According to r2SCAN, a free-standing 0.67 nm thick (110) film of W in Im-3m (3 atomic layers, with 7 Cl atoms/nm² adsorbed in an ordered layer on the top face) has a N(E<sub>F</sub>) per atom of the conductor of 0.788 states/(eV atom).

At the r2SCAN level, an In atom (with a share of the trapped electrons; neighbours O at 2.10, 2.15 and 2.15 Å; nearest metal In at 2.74 Å; 2.76 Å from the defect) at interstitial H (charge -1; as a hydroxyl; nearest metals In at 2.6 Å, Zn at 2.6 Å, In at 2.7 Å, In at 2.8 Å and Zn at 2.9 Å) in amorphous In-Ga-Zn oxide (In:Ga:Zn = 10:1:1) (remark: a learned potential made the glass; it may ionize in a larger cell; metals trap two of the electrons, and in HSE06 such forms are almost never as stable as charge +1) shows an additional s electron count in the atom's sphere compared with its defect-free value of 0.16.

At the r2SCAN+rVV10 on rescaled r2SCAN geometries level, the bound vacancy–nitrogen pair in cubic Rh in No. 225 (remark: not checked against measurements) shows a log10 of the vacancy concentration per host atom required to trap 50% of the N at 100 °C of -13.2, a log10 of the vacancy concentration per host atom required to trap 50% of the N at 400 °C of -7.6 and a log10 of the vacancy concentration per host atom required to trap 50% of the N at 800 °C of -5.1.

According to r2SCAN-D4//ωB97X-D3(BJ), the gas-phase dissociative electron attachment e⁻ + SiF4(py) → SiF3(py)⁻ (as loosely held pieces) + F (py: pyridine) (remark: not checked against measurements) has a reaction threshold energy from thermochemistry at 0 K of 4.69 eV.

According to r2SCAN on r2SCAN+rVV10 geometries, an O atom (in C9H9O3Ru; bonded to C; O-C 1.17 Å; one of 2 alike) of the adsorbed product of the step Ru(dmbd)(CO)3 → C9H9O3Ru* + H* (Ru(dmbd)(CO)3 dissociates at a C-H bond of one of the diene's methyls; dmbd = 2,3-dimethylbutadiene) on Pt(111) (clean surface) (θ = 0.94 nm⁻²) (remark: the program warned about the relaxation's electronic state; the product may have lower forms) has a Q<sub>Bader</sub> of O (ground state) of -1.14 e, a Bader charge on O in the core-hole state, including the charge of the hole of -0.74 e, a core-hole-induced increase in the adsorbate's Bader electron count (overestimates CT) of 0.84 and a spread of initial-state O 1s binding-energy shifts over like sites (maximum minus minimum) of 0.10 eV.

According to LC-ωPBE-D3(BJ)/SMD//B3LYP-D4, the aqueous cleavage of the Si-C bond of Si(OH)3-CH2SiH3 (a cluster model of SiC or SiCO) by two HF (3 additional explicit water molecules, 1 M preassociated etchant, associative pathway) (remark: this method missed its lab check) has a G(reactant complex) − G(separated reactants) at 25 °C of 24.5 kJ/mol, a Gibbs free energy of the first transition state (Si-F bond formation) relative to the separated reactants at 25 °C of 66.0 kJ/mol, a G(adduct intermediate) − G(separated reactants) at 25 °C of 60.5 kJ/mol, a ΔG(isolated reactants → transition state 2) for Si–C cleavage accompanied by H transfer at 25 °C of 168.6 kJ/mol and a ΔG<sub>PC</sub> relative to isolated reactants (T = 25 °C) of -69.2 kJ/mol.

At the a collision-limit estimate on r2SCAN-D4//PBE0-D3(BJ) level, the gas-phase reaction [RhCl(PF3)2]2 → 2 RhCl(PF3)2 (remark: not checked against measurements) shows a log10 of the upper-bound first-order rate constant (s⁻¹) in the high-pressure limit at 200 °C of -2.8, a log10 of the upper-bound first-order rate constant (s⁻¹) in the high-pressure limit at 300 °C of 1.4 and a log10 of the upper-bound first-order rate constant (s⁻¹) in the high-pressure limit at 400 °C of 4.4.

At the HSE06 on r2SCAN geometries level, an O atom (bonded to 1 In, 2 Ga and 1 Zn; 3.57 Å from the defect) at an O vacancy holding one H (charge -1; as H on metal; the missing O was bonded to 2 In and 2 Ga; nearest metals Ga at 2.0 Å, In at 2.1 Å, In at 2.2 Å, Ga at 2.2 Å and In at 3.5 Å) in non-crystalline In–Ga–Zn oxide with [In]:[Ga]:[Zn] = 3:2:1 (remark: such values missed their lab check; a learned potential made the glass; metals trap two of the electrons, and in HSE06 such forms are almost never as stable as charge +1) shows a ¹⁷O quadrupolar coupling constant C_Q of 4.70 MHz.

At the r2SCAN+rVV10 level, SiMe3(OMe) adsorbed on amorphous SiO2 with 4.1 Si-CH3 per nm² (adsorbed without dissociation, 0.69/nm²) (remark: one small patch, and a learned potential made the glass) shows a substrate deformation energy E<sub>def</sub>,sub of 0.13 eV, an adsorbate distortion energy of 0.03 eV, an E<sub>int</sub> between the deformed adsorbate and surface of -0.72 eV and a nonlocal correlation contribution to the adsorption energy (dispersion) of -0.52 eV.

According to r2SCAN+rVV10, a supported Cu_3 cluster on bare AlN(10-10) (energetically best mounded or standing shape) (remark: the heaped form may be barely stable, or a saddle) has a shortest Cu-Cu distance in the cluster of 2.29 Å, a d<sub>min</sub> to surface N of 1.88 Å, a Bader net charge on the supported cluster (positive = electron-deficient) of 0.11 e, a μ<sub>spin</sub>(cluster), Hirshfeld of 0.3 Bohr magnetons and an energy to detach the cluster from the support with its shape held frozen (positive if bound) of 4.16 eV.

At the RPBE level, a Ga DB backed by three N atoms near the interface of SiO<sub>2</sub> with the polar faces of Al<sub>0.25</sub>Ga<sub>0.75</sub>N (0.6 Å into the Al0.25Ga0.75N from interface 1, the metal face, (0001), of Al0.25Ga0.75N against SiO2, total charge 0, reaction: Ga• + HF → Ga-F + H) (remark: one path at one site in one model; the released atom ends up bonded, not free; an end point may not be fully relaxed; the path dips below its end; not checked against measurements) shows an energy change of the reaction (products minus reactants) of -0.88 eV.

According to r2SCAN, interstitial F in ZrN in Fm-3m (most stable site, F next to 4 Zr and 4 N) has a F vibrational energy ħω (lowest of three modes, frozen host lattice) of 66 meV, an energy quantum of the second-highest of the three localised fluorine vibrations with the host held fixed of 66 meV and a ħω_max of the three F modes (fixed host) of 66 meV.